Simulation summary

TiZrV2Si2 (space group I4mm) by MACE-MPA-0 (machine-learned potential) => shear modulus (VRH average) 77.14 GPa, polycrystalline Young's modulus (Hill) 195.1 GPa, single-crystal elastic constant C11 189.2 GPa, single-crystal elastic constant C12 132.4 GPa, single-crystal elastic constant C13 81.50 GPa, single-crystal elastic constant C33 275.6 GPa
TaInO2 (space group R-3m) by r2SCAN => electronic DOS in a window of about ±0.2 eV centered on the Fermi energy 0.435 states/eV per atom, mean Fermi velocity ⟨vF⟩ 5.772 10⁵ m/s